Simulation summary

IrSnTe (P21/c), -3% biaxial strain in the (001) plane by r²SCAN -> mean in-plane stress, positive in tension -8.863 GPa